Simulation summary

When stannite Cu₂MgS₄Sn is calculated with DFT-r2SCAN, the effective mass of electrons in the (001) plane is 0.20 m_e and the m_e* along c is 0.19 m_e.

We ran r2SCAN+rVV10 on Al₂Br₈Hg (C2/m) and found that its m_e* (11° from [100]) is 0.67 m_e, its electron effective mass m_e* along the b direction is 1.1 m_e and its conduction-band effective mass at 11° from the normal to the (001) plane is 2.0 m_e.

We ran r2SCAN+rVV10 on Br₈In₃Na₃Pb (R3̄m) and found that its effective mass of electrons in the (001) plane is 0.59 m_e and its m_e* along c is 0.51 m_e.

When CaMgSnF6 (P312) is calculated with DFT-r2SCAN, the effective mass of electrons in the (001) plane is 0.97 m_e and the m_e* along c is 0.70 m_e.

We ran r2SCAN+rVV10 on AgBaTbTe₃ (Cmcm) and found that its effective mass of electrons along the crystallographic a axis is 0.31 m_e, its electron effective mass m_e* along the b direction is 0.94 m_e and its m_e* along c is 0.96 m_e.

We ran DFT-r2SCAN on Hg₂O₄W (C2/c) and found that its conduction-band effective mass at 25° from the normal to the (001) plane is 0.25 m_e, its electron effective mass m_e* along the b direction is 1.4 m_e and its electron mass 3° off the [101̄] direction is 3.6 m_e.

We ran r2SCAN+rVV10 on BiF₃ (Imm2) and found that its effective mass of electrons along the crystallographic a axis is 0.85 m_e, its m_e* along c is 1.1 m_e and its electron effective mass m_e* along the b direction is 2.9 m_e.

We ran r2SCAN+rVV10 on CdCN₃H₆Br₃ (C2/c) and found that its electron effective mass m_e* along the b direction is 0.42 m_e, its electron mass 5° off the [101] direction is 0.47 m_e and its electron mass 6° off the [101̄] direction is 0.58 m_e.

When O₄PaPu (R3̄m) is calculated with DFT-r2SCAN, the effective mass of electrons in the (001) plane is 3.1 m_e and the m_e* along c is 5.3 m_e.

We ran r2SCAN+rVV10 on Na₄Se₈Tb₃Y (R3̄m) and found that its effective mass of electrons in the (001) plane is 0.45 m_e and its m_e* along c is 0.67 m_e.

When C₃₆H₃₆N₂O₃Zn (C2) is calculated with r2SCAN+rVV10, the effective electron mass at 21° to the c direction is 13 m_e and the electron mass 5° off the [101] direction is 35 m_e.

When AgO₈PuSc₂ (C2/m) is calculated with DFT-r2SCAN, the electron effective mass m_e* along the b direction is 0.40 m_e, the conduction-band effective mass at 14° from the normal to the (001) plane is 1.2 m_e and the m_e* (14° from [100]) is 4.5 m_e.

When ordered Li₂Sn₀.₅Ge₀.₅O₃ (C2) is calculated with DFT-r2SCAN, the electron effective mass m_e* along the b direction is 0.44 m_e, the m_e* (6° from [100]) is 0.46 m_e and the conduction-band effective mass at 6° from the normal to the (001) plane is 0.58 m_e.

When O₁₁Ti₆ (P1̄) is calculated with r2SCAN+U, the electron effective mass along [11̄0] is 1.1 m_e and the m_e* (21° from [100]) is 10 m_e.

We ran r2SCAN+rVV10 on K₂PbSnTe₄ (I4̄2m) and found that its effective mass of electrons in the (001) plane is 0.65 m_e and its m_e* along c is 0.19 m_e.

When Fr2VBr6 (I4/mmm) is calculated with r2SCAN+U+rVV10, the effective mass of electrons in the (001) plane is 1.7 m_e and the m_e* along c is 4.0 m_e.